First-principles data

When Co substituting for Mn in MnPd2 [Pnma] (1 in 8) is calculated with PBEsol, the density of states within about 0.4 eV of the Fermi energy is 0.721 states/eV per atom, the spin polarisation near the Fermi level is 23.08 %, the total spin magnetic moment of the cell is 2.228 μB and the largest atomic spin magnetic moment is 3.748 μB. We ran PW91 on the nickel arsenide Ni2As [P-62m, hexagonal] and found that its density of states within about 0.4 eV of the Fermi energy is 0.610 states/eV per atom.